First-principles data

Formula & System & Functional & Remark & IR intensity per cell with the field normal to the surface [km/mol] \\
\hline
α-cristobalite SiO$_2$(101) slab bearing 4.9 single silanols (≡Si-OH) per square nanometer of surface & band of the torsion of OH bonded to Si (one mode per cell) at the reacting site before the step O-Hf(OMe)3* + H2S → O-Hf(OMe)2(SH)* + MeOH (earlier: Hf(OMe)4 monomer binds at O-H and loses OMe as MeOH), computational cell 1.6 nm² in area & rev-vdW-DF2 & not checked against measurements & 6.7 \\